MnSi2 (manganese disilicide) [I4/mmm] (wavelength: 633, thickness: 10) was studied in r2SCAN, where its chroma C* equals 4, its share of sunlight that a flat surface absorbs equals 55 %, its transmittance of daylight through a film 10 nm thick equals 23 %, its width of the hyperbolic range of photon energy equals 0.00 eV and its contrast of the reflectance between polarisations at 633 nm equals 5 points.